Calculated properties

GaInMg₄As₂N₈ [Pm] was studied in MACE-MPA-0 (machine-learned potential), where its arithmetic mean of the Voigt and Reuss shear moduli equals 62.85 GPa, its Hill Young's modulus EH equals 162.1 GPa, its Poisson's ratio (Voigt–Reuss–Hill average) equals 0.290, its longitudinal acoustic velocity (polycrystalline average) equals 6.918 km s⁻¹, its speed of sound (shear waves, polycrystal) equals 3.764 km s⁻¹ and its elastic Debye temperature θD equals 535.5 K.

Within PET-MAD-S 1.6 (machine-learned potential), VZn [P21/m] is found to have an arithmetic mean of the Voigt and Reuss shear moduli of 75.36 GPa, a Hill Young's modulus EH of 193.6 GPa, a Poisson's ratio (Voigt–Reuss–Hill average) of 0.284, a longitudinal acoustic velocity (polycrystalline average) of 5.883 km s⁻¹, a speed of sound (shear waves, polycrystal) of 3.229 km s⁻¹ and an elastic Debye temperature θD of 451.6 K.

BaLi₂SbP [I4mm] was studied in PET-OMat-S (machine-learned potential) (remark: doubtful: the cell is unstable against strain in DFT), where its arithmetic mean of the Voigt and Reuss shear moduli equals 33.24 GPa, its Hill Young's modulus EH equals 75.64 GPa, its c11 equals 84.58 GPa, its c12 equals 22.37 GPa, its c13 equals -1.01 GPa and its c33 equals 103.6 GPa.

Within PET-OMAD-S (machine-learned potential), PtTiSi [Pnma] is found to have an arithmetic mean of the Voigt and Reuss shear moduli of 89.68 GPa, a Hill Young's modulus EH of 232.0 GPa, a Poisson's ratio (Voigt–Reuss–Hill average) of 0.293, a longitudinal acoustic velocity (polycrystalline average) of 5.450 km s⁻¹, a speed of sound (shear waves, polycrystal) of 2.948 km s⁻¹ and an elastic Debye temperature θD of 401.3 K.

Within optB88-vdW, Au₃RbSi [R3m] is found to have an arithmetic mean of the Voigt and Reuss shear moduli of 20.32 GPa, a Hill Young's modulus EH of 55.41 GPa, a c11 of 116.6 GPa, a c12 of 65.92 GPa, a c13 of 48.89 GPa and a c33 of 74.28 GPa.

AlWO₄ [P2₁/c] was studied in PET-OMAD-S (machine-learned potential), where its arithmetic mean of the Voigt and Reuss shear moduli equals 115.4 GPa, its Hill Young's modulus EH equals 296.0 GPa, its energy relative to the C2/m phase equals 110.3 meV/atom, its Poisson's ratio (Voigt–Reuss–Hill average) equals 0.283, its longitudinal acoustic velocity (polycrystalline average) equals 7.128 km s⁻¹ and its speed of sound (shear waves, polycrystal) equals 3.924 km s⁻¹.

Within Stillinger-Weber (force field), Cd₄S₂SeTe [P3m1] is found to have an arithmetic mean of the Voigt and Reuss shear moduli of 30.33 GPa, a Hill Young's modulus EH of 76.42 GPa, a c11 of 92.90 GPa, a c12 of 33.25 GPa, a c13 of 30.75 GPa and a c33 of 102.7 GPa.

Within PET-OMAD-S (machine-learned potential), Cd₃MgS₄ [P-43m] is found to have an arithmetic mean of the Voigt and Reuss shear moduli of 17.06 GPa, a Hill Young's modulus EH of 46.65 GPa, a c11 of 71.55 GPa, a c12 of 52.36 GPa, a c44 of 25.07 GPa and a Poisson's ratio (Voigt–Reuss–Hill average) of 0.368.

In₅AsSb₄ [Cm] was studied in PET-MAD-S 1.6+D3(BJ) (machine-learned potential), where its arithmetic mean of the Voigt and Reuss shear moduli equals 21.25 GPa, its Hill Young's modulus EH equals 55.43 GPa, its Poisson's ratio (Voigt–Reuss–Hill average) equals 0.304, its empirically estimated Vickers hardness equals 3.209 GPa, its longitudinal acoustic velocity (polycrystalline average) equals 3.634 km s⁻¹ and its speed of sound (shear waves, polycrystal) equals 1.928 km s⁻¹.

SnZr₅ [Cmmm] was studied in PET-OMat-S (machine-learned potential), where its arithmetic mean of the Voigt and Reuss shear moduli equals 26.11 GPa, its Hill Young's modulus EH equals 71.55 GPa, its Poisson's ratio (Voigt–Reuss–Hill average) equals 0.370, its longitudinal acoustic velocity (polycrystalline average) equals 4.255 km s⁻¹, its speed of sound (shear waves, polycrystal) equals 1.931 km s⁻¹ and its elastic Debye temperature θD equals 228.8 K.

Ta2WNi [P4/mmm] was studied in SevenNet-l3i5 (machine-learned potential), where its arithmetic mean of the Voigt and Reuss shear moduli equals 51.77 GPa, its Hill Young's modulus EH equals 144.2 GPa, its c11 equals 276.1 GPa, its c12 equals 217.0 GPa, its c13 equals 195.9 GPa and its c33 equals 259.5 GPa.

ZrWTa₂C₄ [Cmmm] was studied in MACE-MPA-0 (machine-learned potential), where its arithmetic mean of the Voigt and Reuss shear moduli equals 199.8 GPa, its Hill Young's modulus EH equals 507.6 GPa, its Poisson's ratio (Voigt–Reuss–Hill average) equals 0.270, its longitudinal acoustic velocity (polycrystalline average) equals 7.117 km s⁻¹, its speed of sound (shear waves, polycrystal) equals 3.992 km s⁻¹ and its elastic Debye temperature θD equals 588.7 K.

Sn₂MnCr₃ [P4mm] was studied in MACE-MPA-0 (machine-learned potential), where its arithmetic mean of the Voigt and Reuss shear moduli equals 47.92 GPa, its Hill Young's modulus EH equals 118.3 GPa, its c11 equals 109.9 GPa, its c12 equals 33.24 GPa, its c13 equals 65.35 GPa and its c33 equals 151.3 GPa.

Within DFT-PBEsol, AgRhS2 [P-3m1] is found to have an arithmetic mean of the Voigt and Reuss shear moduli of 12.36 GPa, a Hill Young's modulus EH of 35.82 GPa, a c11 of 169.3 GPa, a c12 of 95.71 GPa, a c13 of 94.64 GPa and a c33 of 143.5 GPa.

Within PET-OMat-S+D3(BJ) (machine-learned potential), HgP2 [Pna21] is found to have an arithmetic mean of the Voigt and Reuss shear moduli of 28.50 GPa, a Hill Young's modulus EH of 74.13 GPa, a Poisson's ratio (Voigt–Reuss–Hill average) of 0.301, a longitudinal acoustic velocity (polycrystalline average) of 3.961 km s⁻¹, a speed of sound (shear waves, polycrystal) of 2.115 km s⁻¹ and an elastic Debye temperature θD of 248.0 K.

Within PET-OMAD-S (machine-learned potential), BaSe [P63/mmc] is found to have an arithmetic mean of the Voigt and Reuss shear moduli of 17.39 GPa, a Hill Young's modulus EH of 45.08 GPa, a c11 of 52.52 GPa, a c12 of 30.73 GPa, a c13 of 20.17 GPa and a c33 of 87.68 GPa.

Within EAM (force field), Ag₄Pt₃Pd [C222] is found to have an arithmetic mean of the Voigt and Reuss shear moduli of 54.13 GPa, a Hill Young's modulus EH of 148.2 GPa, a largest normal-mode wavenumber at the simulation cell's Brillouin-zone center of 208.9 cm-1, an alloy formation enthalpy from the I41/amd parent compounds PdAg and PtAg of 17.93 meV/atom, a Poisson's ratio (Voigt–Reuss–Hill average) of 0.369 and a longitudinal acoustic velocity (polycrystalline average) of 4.135 km s⁻¹.

Within PET-MAD-S 1.6 (machine-learned potential), In₃AlS₂Se₄ [Cm] is found to have an arithmetic mean of the Voigt and Reuss shear moduli of 10.63 GPa, a Hill Young's modulus EH of 27.30 GPa, a Poisson's ratio (Voigt–Reuss–Hill average) of 0.284, a longitudinal acoustic velocity (polycrystalline average) of 3.009 km s⁻¹, a speed of sound (shear waves, polycrystal) of 1.652 km s⁻¹ and an elastic Debye temperature θD of 172.6 K.

Within PET-OMat-S (machine-learned potential), Hg₂BeMgTe₄ [I-42m] is found to have an arithmetic mean of the Voigt and Reuss shear moduli of 17.03 GPa, a Hill Young's modulus EH of 44.58 GPa, a c11 of 55.33 GPa, a c12 of 31.14 GPa, a c13 of 31.91 GPa and a c33 of 49.19 GPa.

AlNiRuTa [F-43m] was studied in PET-OMat-S (machine-learned potential), where its arithmetic mean of the Voigt and Reuss shear moduli equals 36.21 GPa, its Hill Young's modulus EH equals 102.6 GPa, its c11 equals 216.5 GPa, its c12 equals 200.8 GPa, its c44 equals 86.63 GPa and its Poisson's ratio (Voigt–Reuss–Hill average) equals 0.417.

Within GAM, ZnCd2HgSe4 [Cm] is found to have an arithmetic mean of the Voigt and Reuss shear moduli of 15.33 GPa, a Hill Young's modulus EH of 40.55 GPa, a largest normal-mode wavenumber at the simulation cell's Brillouin-zone center of 168.1 cm-1, a Poisson's ratio (Voigt–Reuss–Hill average) of 0.322, a longitudinal acoustic velocity (polycrystalline average) of 3.241 km s⁻¹ and a speed of sound (shear waves, polycrystal) of 1.661 km s⁻¹.

Within PET-OMAD-S (machine-learned potential), SnHf₂Te₃H₆ [Cm] is found to have an arithmetic mean of the Voigt and Reuss shear moduli of 30.70 GPa, a Hill Young's modulus EH of 79.91 GPa, a Poisson's ratio (Voigt–Reuss–Hill average) of 0.301, a longitudinal acoustic velocity (polycrystalline average) of 3.602 km s⁻¹, a speed of sound (shear waves, polycrystal) of 1.921 km s⁻¹ and an elastic Debye temperature θD of 262.7 K.

Within SevenNet-0 (machine-learned potential), HfMgF₆ [C2/m] (remark: doubtful) is found to have an arithmetic mean of the Voigt and Reuss shear moduli of 39.20 GPa, a Hill Young's modulus EH of 101.3 GPa, a Poisson's ratio (Voigt–Reuss–Hill average) of 0.292, a longitudinal acoustic velocity (polycrystalline average) of 5.713 km s⁻¹, a speed of sound (shear waves, polycrystal) of 3.095 km s⁻¹ and an elastic Debye temperature θD of 407.5 K.

Within DFT-PBEsol, KBaSb [F-43m] is found to have an arithmetic mean of the Voigt and Reuss shear moduli of 9.78 GPa, a Hill Young's modulus EH of 25.42 GPa, a c11 of 37.13 GPa, a c12 of 13.25 GPa and a c44 of 8.55 GPa.

ScGe₂NbO₈ [I-4] was studied in PET-MAD-S 1.6+D3(BJ) (machine-learned potential), where its arithmetic mean of the Voigt and Reuss shear moduli equals 86.02 GPa, its Hill Young's modulus EH equals 228.2 GPa, its c11 equals 431.7 GPa, its c12 equals 175.5 GPa, its c13 equals 126.2 GPa and its c33 equals 297.7 GPa.

Within rev-vdW-DF2, HgSiAsH [P3m1] is found to have an arithmetic mean of the Voigt and Reuss shear moduli of 11.15 GPa, a Hill Young's modulus EH of 28.08 GPa, a c11 of 75.56 GPa, a c12 of 15.70 GPa and a c13 of 5.36 GPa.

Within DFT-PBEsol, Ga₂In₃As₅ [Imm2] is found to have an arithmetic mean of the Voigt and Reuss shear moduli of 31.59 GPa, a Hill Young's modulus EH of 80.64 GPa, a largest normal-mode wavenumber at the simulation cell's Brillouin-zone center of 249.0 cm-1, a Poisson's ratio (Voigt–Reuss–Hill average) of 0.276, an empirically estimated Vickers hardness of 4.770 GPa and a longitudinal acoustic velocity (polycrystalline average) of 4.307 km s⁻¹.

Within PET-OMAD-S (machine-learned potential), AuSr₂P [Fm-3m] is found to have an arithmetic mean of the Voigt and Reuss shear moduli of 29.17 GPa, a Hill Young's modulus EH of 73.11 GPa, a c11 of 106.9 GPa, a c12 of 20.60 GPa, a c44 of 22.35 GPa and a Poisson's ratio (Voigt–Reuss–Hill average) of 0.253.

MgAg2GeSSe3 [Cm] was studied in MACE-MPA-0 (machine-learned potential), where its arithmetic mean of the Voigt and Reuss shear moduli equals 12.13 GPa, its Hill Young's modulus EH equals 33.37 GPa, its Poisson's ratio (Voigt–Reuss–Hill average) equals 0.376, its longitudinal acoustic velocity (polycrystalline average) equals 3.614 km s⁻¹, its speed of sound (shear waves, polycrystal) equals 1.611 km s⁻¹ and its elastic Debye temperature θD equals 183.1 K.

Within HSE06+D3(BJ), YLa₃O₄Br₂I₂ [I4mm] is found to have an arithmetic mean of the Voigt and Reuss shear moduli of 30.78 GPa, a Hill Young's modulus EH of 75.15 GPa, a largest normal-mode wavenumber at the simulation cell's Brillouin-zone center of 566.7 cm-1, an alloy formation enthalpy from the P4mm parent compounds Y₂O₂BrI and La₂O₂BrI of 5.431 meV/atom and a Poisson's ratio (Voigt–Reuss–Hill average) of 0.221.

Within PET-OMat-S (machine-learned potential), AgScSeTe [R-3m] is found to have an arithmetic mean of the Voigt and Reuss shear moduli of 14.06 GPa, a Hill Young's modulus EH of 38.89 GPa, a c11 of 66.72 GPa, a c12 of 52.37 GPa, a c13 of 43.47 GPa and a c33 of 86.21 GPa.

InFeZr₂ [P4/mmm] was studied in PET-OMat-S (machine-learned potential), where its arithmetic mean of the Voigt and Reuss shear moduli equals 26.33 GPa, its Hill Young's modulus EH equals 72.82 GPa, its c11 equals 163.2 GPa, its c12 equals 73.94 GPa, its c13 equals 75.37 GPa and its c33 equals 156.9 GPa.